formula & symmetry & case & functional & remark & result & lab value \\
\hline
Fe4Ti2O9 & P1 & - & r2SCAN+U & - & magnetization M 0.00 μB per atom & - \\
titanium phosphide (TiP₂) & Pnma, orthorhombic & - & r2SCAN+rVV10 & metallic, and in good metals electrons carry most of the heat & electronic part of the thermal conductivity (WF law, r2SCAN, 300 K) 15.00 W m⁻¹ K⁻¹; Debye velocity vD 5.29 km/s; fastest elastic wave speed in any crystal direction 8.68 km/s; min. single-crystal sound speed (all directions) 3.92 km/s; characteristic acoustic impedance of the polycrystalline material 34.2 MRayl; Cahill–Watson–Pohl κL,min at room temperature 1.29 W m⁻¹ K⁻¹ & - \\
Ta4SeS & P4/nmm & - & rev-vdW-DF2 & - & theoretical electronic band gap 0.00 eV & - \\
potassium tin selenide (K₂SnSe₃) & P1̄, triclinic & (111) face & r2SCAN+rVV10 & - & γ_surf 0.25 J m-2 & - \\
titanium aluminum silicide (Ti₂AlSi₃) & Amm2, orthorhombic & - & DFT-r2SCAN & - & volume per atom 14.5 Å³ per atom & - \\
Ag₂BeGeSe₄ & I4̄, tetragonal & - & DFT-HSE06 & - & magnetization M 0.00 μB per atom & - \\
intermetallic Co₃Pd₅(103) surface & P4/mmm, tetragonal & - & RPBE & - & work function φ 4.63 eV & - \\
Li2ZnSnSe4 & Pc & - & r2SCAN+rVV10 & - & ρ_calc 4.37 g/cm^3; ΔE vs. competing phases -15 meV per atom; cohesive energy (E_coh) 3.33 eV per atom & density 4.362 g/cm³ (monoclinic, calculated from X-ray cell) \\